DFT results

| compound | case | functional | remark | result |
|---|---|---|---|---|
| hexagonal boron nitride | interstitial K atom (Kᵢ) | DD-RSH-CAM | a lower state may be missing; this method missed its lab check on levels | zero-phonon line for hole capture in charge state 0 5.93 eV; d_FC (hole capture, initial charge state 0) 0.63 eV; avg. phonon energy (h⁺ capture at q = 0) 93 meV; classical activation barrier to radiationless hole capture at a centre of charge 0 11.05 eV; peak photon energy emitted if hole capture by the 0 charge state is radiative 5.29 eV; emission linewidth at 300 K for hole capture by the 0 charge state 0.59 eV |
| bare CoSi2(111), ending in a Si-Co-Si trilayer | O atom (bonded to O, and to Si and Co of the surface; one of 2 alike) of intact adsorbed O3, coverage 0.91 per nm² | r2SCAN ΔSCF on r2SCAN+rVV10 geometries | its lab check passed, but had no case like this; at best metastable, as a reacted form is lower | O 1s binding energy (referenced to the Fermi level, calibrated to one measured line) 531.83 eV |